Simulation summary

We ran r2SCAN on a single Ru interstitial in amorphous sp² BN (charge state q = +1, lowest-energy site per supercell, averaged over supercells) (remark: this method missed its lab check; the glass is a bond-switching model) and found that its distance from Ru to its nearest atom is 2.06 Å.
We ran r2SCAN on interstitially incorporated Ru in amorphous Y2Si2O7 (charge state q = +4, lowest-energy site per supercell, averaged over supercells) (remark: this method missed its lab check; a learned potential made the glass) and found that its distance from Ru to its nearest atom is 1.89 Å.
When ruthenium interstitial in amorphous hydrogenated silicon, 10 at.% hydrogen (charge state q = 0, lowest-energy site per supercell, averaged over supercells) is calculated with r2SCAN (remark: this method missed its lab check; a learned potential made the glass), the distance from Ru to its nearest atom is 2.09 Å.
We ran PBEsol on Ru_Ir at the 60° 1/2⟨110⟩ dislocation in iridium [Fm-3m, #225] (dislocation with b = 1/2⟨110⟩ lying along ⟨110⟩ in the (111) slip plane, defect–image distance 8.1 Å along the line) and found that its distance from Ru to its nearest atom (in the bulk) is 2.69 Å and its Löwdin charge of Ru (in the bulk) is 0.12 e.
We ran r2SCAN on an extra Ru atom in organosilicate glass (SiCOH) with CH2 as a quarter of its bridges (charge +2, mean over cells' lowest sites) (remark: this method missed its lab check; the glass is a bond-switching model) and found that its distance from Ru to its nearest atom is 2.24 Å.
When ruthenium interstitial in methylated silica glass (SiCOH) with two methyls per three silicon atoms (charge state q = +1, lowest-energy site per supercell, averaged over supercells) is calculated with r2SCAN (remark: this method missed its lab check; the glass is a bond-switching model), the distance from Ru to its nearest atom is 2.24 Å.
We ran r2SCAN on Ru substituting for Al at the unstable stacking fault for 1/6[11-2] slip on (111) in aluminum [Fm-3m, #225] and found that its distance from Ru to its nearest atom (on the site nearest the fault plane) is 2.651 Å, its distance from Ru to its nearest atom (far from the fault) is 2.739 Å and its relaxation volume (far from the fault) is -7.4 Å³.
We ran r2SCAN on interstitially incorporated Ru in amorphous ZrO2 (charge state q = 0, lowest-energy site per supercell, averaged over supercells) (remark: this method missed its lab check; a learned potential made the glass) and found that its distance from Ru to its nearest atom is 2.07 Å.
When an extra Ru in BPSG doped at 3 B and 2 P per 14 Si (charge state q = +2, lowest-energy site per supercell, averaged over supercells) is calculated with r2SCAN (remark: this method missed its lab check; the glass is a bond-switching model), the distance from Ru to its nearest atom is 2.08 Å.
When an extra Ru atom in amorphous Ta3N5 (charge +2, mean over cells' lowest sites) is calculated with r2SCAN (remark: this method missed its lab check; a learned potential made the glass), the distance from Ru to its nearest atom is 1.99 Å.
We ran r2SCAN on interstitially incorporated Ru in amorphous HfAl2O5 (charge state q = 0, lowest-energy site per supercell, averaged over supercells) (remark: this method missed its lab check; a learned potential made the glass) and found that its distance from Ru to its nearest atom is 2.01 Å.
When interstitially incorporated Ru in amorphous In2O3 (charge state q = 0, lowest-energy site per supercell, averaged over supercells) is calculated with r2SCAN (remark: this method missed its lab check; a learned potential made the glass; charge or spin leaves the guest in some cells), the distance from Ru to its nearest atom is 2.06 Å.